Relaxed structures from a DFT study of interstitial O near the interface of SiO2 on Si(111)

They can include metastable forms and reference structures, such as a clean host or a free molecule. Learned potentials proposed many of the starting structures, and made any amorphous part.

A periodic cell (H12O171Si364), relaxed in HSE06:
547
Lattice="11.5491 13.3358 0 -11.5491 13.3358 0 -0.2515 0.7446 30.4363" pbc="T T T"
Si -2.008 3.619 0.556
Si -2.004 16.952 0.573
Si -0.109 0.281 0.703
Si 0.023 6.905 0.739
Si 3.758 6.929 0.737
Si -5.951 10.337 0.696
Si -1.965 10.262 0.689
Si 1.848 10.278 0.739
Si 5.599 10.338 0.689
Si -3.927 13.537 0.684
Si 7.605 13.543 0.65
Si -0.101 13.616 0.709
Si 0.025 20.238 0.736
Si 3.752 20.266 0.741
Si -1.97 23.593 0.673
Si 1.847 23.614 0.737
Si 1.951 3.452 0.758
Si -7.775 13.725 0.807
Si 3.781 13.731 0.805
Si 1.954 16.79 0.766
Si -5.873 16.934 0.841
Si 5.673 16.935 0.839
Si -3.936 6.858 0.856
Si -3.933 20.192 0.855
Si -0.093 2.506 1.449
Si -3.963 9.172 1.359
Si 7.585 9.17 1.356
Si -3.899 15.8 1.415
Si 7.649 15.8 1.402
Si 1.895 5.723 1.484
Si -1.941 5.804 1.481
Si -0.059 9.139 1.503
Si -7.799 9.152 1.525
Si 3.753 9.151 1.521
Si -9.702 12.519 1.456
Si -5.874 12.525 1.515
Si -1.996 12.472 1.499
Si 1.855 12.521 1.455
Si 5.675 12.524 1.513
Si 9.538 12.472 1.471
Si -0.088 15.84 1.457
Si -1.938 19.14 1.486
Si 1.894 19.059 1.493
Si -0.062 22.474 1.494
Si -5.885 19.153 1.59
Si 5.661 19.155 1.589
Si -7.729 15.839 1.767
Si 3.822 15.841 1.773
Si -0.08 2.493 3.823
Si -1.965 5.801 3.837
Si 1.872 5.775 3.848
Si -0.072 9.141 3.85
Si -3.934 9.16 3.759
Si 7.615 9.159 3.757
Si -9.704 12.497 3.824
Si -1.996 12.48 3.848
Si 1.85 12.498 3.825
Si 9.545 12.479 3.828
Si -3.902 15.808 3.8
Si -0.077 15.828 3.832
Si 7.647 15.807 3.79
Si -1.963 19.137 3.842
Si -0.075 22.477 3.844
Si -7.777 9.15 3.87
Si 3.775 9.15 3.867
Si -5.858 12.497 3.866
Si 5.692 12.496 3.865
Si 1.87 19.112 3.855
Si -5.864 19.158 3.919
Si 5.684 19.158 3.917
Si -7.758 15.823 4.053
Si 3.792 15.824 4.058
Si -3.907 4.697 4.599
Si -0.059 4.696 4.646
Si -2.015 8.04 4.595
Si 1.853 8.015 4.614
Si -5.836 8.059 4.634
Si 5.714 8.059 4.636
Si -7.787 11.382 4.636
Si -3.926 11.364 4.608
Si -0.067 11.372 4.619
Si 3.765 11.381 4.638
Si 7.623 11.363 4.606
Si -1.991 14.705 4.623
Si 9.556 14.703 4.613
Si -3.906 18.034 4.604
Si -2.015 21.376 4.597
Si 1.849 21.351 4.617
Si -0.075 24.708 4.612
Si 3.778 4.722 4.729
Si -9.724 14.7 4.664
Si -5.804 14.702 4.678
Si 1.827 14.699 4.67
Si 5.747 14.701 4.678
Si -0.059 18.032 4.653
Si 3.779 18.058 4.732
Si -3.909 4.706 6.958
Si -0.063 4.703 6.993
Si -2.005 8.039 6.966
Si 1.856 8.026 6.967
Si -5.837 8.053 6.988
Si 5.714 8.053 6.991
Si -7.778 11.377 6.993
Si -3.918 11.363 6.968
Si -0.074 11.372 6.973
Si 3.772 11.376 6.997
Si 7.632 11.361 6.968
Si -9.716 14.696 7.017
Si -5.819 14.698 7.019
Si -1.995 14.706 6.982
Si 1.834 14.695 7.023
Si 5.73 14.697 7.019
Si 9.553 14.704 6.973
Si -3.908 18.044 6.963
Si -0.064 18.039 7
Si -2.005 21.375 6.969
Si 1.852 21.362 6.97
Si -0.078 24.707 6.969
Si 3.781 4.715 7.053
Si 3.781 18.05 7.055
Si 1.841 23.586 7.747
Si -0.091 0.246 7.786
Si -1.994 3.594 7.75
Si 1.85 3.589 7.788
Si -3.922 6.926 7.769
Si -0.071 6.932 7.756
Si 3.785 6.944 7.779
Si 1.842 10.248 7.752
Si -5.843 10.272 7.769
Si -1.993 10.259 7.763
Si 5.707 10.272 7.776
Si -7.767 13.6 7.783
Si -3.904 13.577 7.776
Si -0.089 13.581 7.793
Si 3.782 13.599 7.788
Si 7.646 13.575 7.773
Si -5.821 16.932 7.763
Si -1.995 16.932 7.759
Si 1.851 16.925 7.791
Si 5.728 16.931 7.764
Si -3.921 20.263 7.775
Si -0.074 20.267 7.765
Si 3.784 20.28 7.778
Si -1.995 23.594 7.768
Si -1.994 3.6 10.098
Si 1.853 3.593 10.131
Si -3.923 6.931 10.133
Si -0.059 6.934 10.115
Si 3.784 6.932 10.123
Si 1.833 10.242 10.103
Si -5.839 10.268 10.122
Si -1.991 10.265 10.126
Si 5.709 10.269 10.132
Si -7.766 13.602 10.146
Si -3.913 13.578 10.125
Si -0.094 13.58 10.147
Si 7.635 13.577 10.121
Si 11.455 13.581 10.141
Si -5.814 16.932 10.104
Si -1.995 16.938 10.107
Si 1.854 16.928 10.134
Si 5.735 16.931 10.106
Si -3.923 20.267 10.141
Si -0.064 20.267 10.126
Si 3.784 20.267 10.121
Si -1.992 23.598 10.135
Si 1.837 23.58 10.098
Si 3.781 13.599 10.152
Si -0.085 2.482 10.882
Si -1.982 5.827 10.881
Si 1.867 5.815 10.909
Si -0.085 9.141 10.939
Si -7.774 9.157 10.87
Si -3.91 9.162 10.911
Si 3.77 9.157 10.875
Si -9.703 12.462 10.874
Si -5.837 12.481 10.927
Si 1.843 12.458 10.884
Si 5.712 12.484 10.932
Si -3.899 15.802 10.887
Si -0.085 15.818 10.886
Si 3.805 15.85 10.887
Si 7.652 15.8 10.883
Si -7.743 15.851 10.882
Si -5.853 19.14 10.912
Si 5.697 19.142 10.909
Si -1.987 19.161 10.902
Si 1.866 19.151 10.911
Si -3.912 22.495 10.925
Si -0.077 22.48 10.939
Si -2.016 12.474 10.96
Si 9.533 12.476 10.958
Si -0.08 2.487 13.221
Si -1.966 5.833 13.226
Si 3.763 9.153 13.211
Si -9.709 12.448 13.216
Si 1.834 12.441 13.228
Si -3.886 15.801 13.233
Si -0.079 15.82 13.225
Si 7.665 15.797 13.229
Si -7.729 15.879 13.226
Si 3.82 15.878 13.231
Si 3.773 22.49 13.206
Si 1.877 5.813 13.269
Si -0.101 9.133 13.313
Si -3.905 9.166 13.27
Si -5.84 12.48 13.288
Si -2.042 12.483 13.332
Si 5.708 12.487 13.295
Si 9.507 12.488 13.328
Si -5.866 19.124 13.27
Si 1.88 19.149 13.27
Si 5.691 19.13 13.267
Si -1.974 19.164 13.254
Si -3.907 22.499 13.287
Si -0.083 22.474 13.312
Si -9.657 14.711 13.827
Si 1.891 14.706 13.833
Si -3.881 4.694 13.927
Si -5.845 8.044 13.941
Si 5.69 8.037 13.941
Si -0.054 4.703 14.015
Si 1.864 8.034 14.036
Si -7.778 11.356 14.017
Si 3.773 11.357 14.021
Si -5.832 14.73 14.004
Si 5.72 14.74 14.016
Si -3.899 18.027 13.961
Si -0.052 18.037 14.02
Si 1.883 21.37 14.036
Si -0.107 24.717 14.048
Si -2.033 8.012 14.128
Si -0.115 11.37 14.066
Si -1.974 14.722 14.105
Si 9.578 14.725 14.109
Si -2.014 21.359 14.131
Si -3.955 11.352 14.179
Si 7.594 11.356 14.177
Si -7.782 18.06 14.185
Si 3.774 18.064 14.18
Si -9.599 14.713 16.108
Si 1.932 14.683 16.115
Si 5.611 8.038 16.249
Si 7.692 17.994 16.24
Si -5.825 8.046 16.257
Si -5.848 14.698 16.34
Si -3.92 17.934 16.278
Si -0.027 4.713 16.36
Si 1.842 8.039 16.384
Si -7.806 11.334 16.362
Si 3.747 11.344 16.365
Si -0.171 11.365 16.424
Si 5.717 14.751 16.357
Si -0.026 18.05 16.364
Si 1.959 21.378 16.384
Si -0.115 24.77 16.398
Si -2.073 7.948 16.525
Si 9.608 14.747 16.499
Si -1.942 14.75 16.491
Si -1.816 21.441 16.512
Si -3.995 11.33 16.598
Si 7.554 11.33 16.59
Si -7.784 18.07 16.632
Si 3.774 18.073 16.625
Si -7.761 13.566 17.019
Si 0.07 13.628 17.05
Si 3.803 13.585 17.02
Si -11.449 13.671 17.044
Si 1.815 3.469 17.146
Si 1.772 10.274 17.087
Si 1.812 16.788 17.142
Si 1.779 23.607 17.082
Si -1.935 3.68 17.23
Si -4.084 6.788 17.152
Si -0.053 6.925 17.165
Si -3.931 13.638 17.154
Si 7.611 13.64 17.152
Si -5.799 16.889 17.175
Si -1.948 17.019 17.235
Si 5.802 16.98 17.151
Si 0.086 20.258 17.166
Si 3.785 7.057 17.302
Si 5.561 10.145 17.272
Si -5.982 10.158 17.27
Si -2.056 10.166 17.306
Si -4.381 19.986 17.263
Si 3.902 20.392 17.3
Si -1.981 23.631 17.295
O -2.972 20.763 17.478
H -7.807 13.615 18.498
H 3.748 13.624 18.499
O -10.979 13.812 18.626
O 0.543 13.799 18.629
O 1.519 3.015 18.722
O -4.621 6.465 18.702
O 1.672 10.296 18.718
O 1.524 16.334 18.718
O -5.046 19.639 18.724
O 1.624 23.618 18.709
O -4.113 13.857 18.776
O 7.423 13.856 18.774
O -5.49 17.024 18.802
O 6.148 17.217 18.756
O -1.815 3.916 18.867
O 4.025 7.476 18.902
O 5.24 9.834 18.879
O -6.306 9.859 18.881
O -1.834 17.221 18.874
O 4.156 20.786 18.906
O -1.976 23.418 18.942
O -2.009 9.964 18.954
Si 0.177 6.825 19.495
Si -10.345 14.987 19.54
Si 1.194 14.973 19.535
Si 0.169 20.136 19.511
Si 6.574 18.51 19.645
Si -5.137 18.338 19.693
Si 4.516 8.725 19.848
H 1.219 5.843 19.87
Si -7.011 8.74 19.85
H 1.2 19.157 19.921
O -1.282 6.275 20.038
O -1.298 19.58 20.026
O 0.619 8.286 20.099
Si 1.623 9.567 20.148
O -3.582 11.679 20.095
O 7.929 11.7 20.148
Si -3.527 13.286 20.149
O 0.593 21.605 20.114
Si 1.598 22.886 20.138
Si -2.014 4.825 20.205
Si 8.023 13.306 20.15
Si -2.078 18.154 20.186
O -2.015 13.791 20.346
O 9.555 13.768 20.299
O 2.536 14.435 20.254
O -8.998 14.466 20.262
Si -2.655 10.388 20.373
O -3.679 18.25 20.378
Si -2.662 23.753 20.366
O -3.607 4.908 20.459
O 3.131 22.532 20.504
O 3.15 9.228 20.552
O 0.125 1.901 20.709
O 0.12 15.245 20.703
O 5.324 18.714 20.666
O -6.34 18.465 20.773
O -3.566 9.244 21.047
O -3.573 22.577 20.984
O 5.531 8.447 21.102
O -6.024 8.514 21.137
O 1.101 10.654 21.207
O 1.087 23.976 21.202
O -1.508 10.729 21.436
O -4.369 13.822 21.38
O 7.227 13.916 21.379
Si -0.909 14.229 21.426
Si 10.631 14.22 21.408
O -1.39 4.163 21.52
O 4.762 14.727 21.534
O -1.531 17.49 21.535
O -1.529 24.062 21.456
O -6.788 14.765 21.564
Si -8.385 14.832 21.702
Si 3.167 14.805 21.684
O -0.15 12.903 21.93
O -0.161 26.234 21.933
Si 6.724 9.109 22.004
Si -0.125 11.293 22.015
Si -0.135 24.623 22.015
Si -4.834 9.162 22.051
O -8.851 16.324 22.14
O 2.72 16.301 22.117
Si 5.193 18.843 22.274
Si -5.524 14.221 22.389
Si 6.03 14.217 22.378
Si -6.421 18.735 22.365
O 1.373 6.881 22.605
O 6.311 10.543 22.626
O -5.222 10.624 22.622
O -1.519 15.106 22.647
O 9.965 15.101 22.599
O 1.403 20.196 22.594
O -4.911 6.086 22.677
O -4.956 19.319 22.685
O 3.907 6.385 22.796
O -8.906 13.799 22.842
O 2.642 13.785 22.835
O 3.947 19.774 22.759
Si -1.142 3.314 22.857
Si -1.14 16.678 22.858
H 0.609 7.322 22.975
H 0.628 20.612 22.972
O 5.122 17.432 23.058
O 5.609 12.922 23.206
O 0.413 16.82 23.163
O 0.391 3.32 23.27
O -5.975 12.975 23.279
O -6.508 17.393 23.257
O -4.436 8.394 23.441
O -4.934 15.332 23.385
O 6.547 15.307 23.433
O -4.39 21.645 23.359
Si 1.955 3.377 23.533
O 0.011 10.837 23.544
Si 1.967 16.739 23.488
O 0.016 24.171 23.544
Si 2.507 6.346 23.63
Si 2.557 19.687 23.609
Si 6.045 11.535 23.865
Si -5.506 11.574 23.89
Si -4.521 6.884 24.008
Si -4.515 20.162 23.976
O -1.885 3.991 24.105
O 2.323 4.82 24.083
O 2.434 18.15 24.05
Si -5.549 16.541 24.233
Si 5.965 16.609 24.157
O -1.847 17.293 24.158
Si -9.269 14.05 24.408
Si 2.254 14.052 24.391
O -3.129 6.31 24.629
O 2.293 15.644 24.629
O -3.121 19.604 24.606
O -10.787 13.613 24.684
O 0.745 13.588 24.666
O -9.171 15.638 24.663
O -6.727 11.052 24.801
O 4.811 11.069 24.789
O 7.206 17.382 24.809
O 7.324 11.745 24.851
O -4.225 11.781 24.873
H -1.702 13.122 24.901
H 9.87 13.104 24.878
O -4.317 17.347 24.857
O 2.302 24.209 24.946
O 2.36 7.149 25.035
Si 0.714 10.591 24.963
O 2.291 10.899 24.958
O -5.73 19.963 25.048
O 2.376 20.478 25.021
Si 0.722 23.914 24.958
Si -2.917 4.743 25.059
Si -2.896 18.056 25.084
O 5.804 19.958 25.057
O 0.583 9.031 25.301
O -8.236 13.242 25.346
O 3.305 13.27 25.335
O 0.585 22.353 25.295
O 4.98 16.232 25.376
O -6.451 16.045 25.471
Si -8.003 11.659 25.581
Si 3.544 11.686 25.575
Si -0.442 13.07 25.638
Si -0.429 26.401 25.633
O -0.01 11.55 26.041
O 0.015 24.884 26.037
Si 1.459 7.945 26.11
Si 1.469 21.268 26.098
Si 7.531 11.975 26.444
Si -4.032 11.996 26.469
O -2.457 4.635 26.606
O -2.44 17.976 26.633
Si -5.817 19.608 26.63
Si 5.735 19.618 26.643
O 7.51 13.539 26.838
O -2.628 11.331 26.928
O 8.931 11.298 26.898
O -4.084 13.56 26.867
Si 5.084 16.612 26.942
O 0.326 7.145 26.97
O -0.563 13.972 26.959
O 10.965 13.957 26.958
Si -6.442 16.569 26.998
O -5.783 18.047 27.019
O 5.804 18.06 27.05
O 0.339 20.467 26.964
O -4.516 7.053 27.167
O 2.456 8.591 27.209
O -7.795 11.446 27.174
O 3.765 11.475 27.167
O -4.503 20.34 27.173
O 2.462 21.921 27.198
O 4.368 6.824 27.255
O -5.2 11.252 27.265
O 6.359 11.256 27.258
O 4.363 20.146 27.272
O -7.911 16.642 27.631
O 3.641 16.678 27.634
O 5.919 15.471 27.707
O -0.617 3.143 27.802
O -0.934 9.388 27.796
O -3.028 15.726 27.811
O 8.485 15.74 27.808
O -0.592 16.488 27.825
O -0.925 22.707 27.793
Si -2.129 3.701 27.889
O -9.983 15.108 27.933
O 1.587 15.112 27.943
O -5.599 15.517 27.874
Si -2.109 17.034 27.908
Si -0.031 1.654 28.05
Si 3.758 8.09 28.025
O -6.675 9.234 28.045
O 4.872 9.247 28.028
Si -6.546 10.838 28.009
Si 5.009 10.85 28
Si -4.228 14.692 28.009
Si 7.297 14.686 27.955
Si 3.753 21.419 28.032
O -2.091 7.065 28.104
Si -0.655 7.804 28.084
Si -2.249 10.291 28.104
Si -0.01 14.995 28.06
O -2.077 20.384 28.105
Si -0.642 21.124 28.08
Si -2.247 23.604 28.085
O -3.484 22.566 28.236
Si -3.585 7.645 28.306
O -3.486 9.255 28.265
Si -3.576 20.957 28.3
Si -8.867 15.96 28.723
Si 2.698 15.978 28.726
O -2.324 4.422 29.332
O -2.321 17.749 29.35
O 7.3 14.079 29.448
O -0.455 1.08 29.497
O -0.002 7.635 29.543
O 3.399 7.677 29.532
O -2.074 11.105 29.482
O -6.486 11.358 29.527
O 5.069 11.361 29.52
O -4.174 14.052 29.485
O -0.44 14.412 29.503
O 0.009 20.958 29.541
O 3.379 21.012 29.537
O -2.088 24.423 29.464
O 1.98 3.804 29.604
O -8.055 14.897 29.644
O 3.521 14.92 29.645
O 1.986 17.147 29.611
O -4.273 7.236 29.689
H 1.608 10.987 29.684
O -4.263 20.566 29.69
H 1.612 24.324 29.682
H -6.283 17.699 29.798
H 5.258 17.695 29.796
